formula	symmetry	system	functional	remark	energy of substitution [eV]
fergusonite LuNbO4	C2/c	P_{O} (3-fold site), 1 out of 16	SCAN+rVV10	doubtful: it includes the strain energy of another functional's geometry	8.1
orthorhombic Nb2W2Ge3Si5	Pmm2	As_{Ge} (site 2 of 3), 1 out of 6	DFT (r2SCAN)	-	-0.2
D022 TiAl3	-	Mo_{Ti}, 1 out of 9	PET-OMat-S (machine-learned potential)	-	0.2
cubic YB6	Pm-3m	K_{Y}, 1 out of 4	DFT (r2SCAN)	doubtful	1.1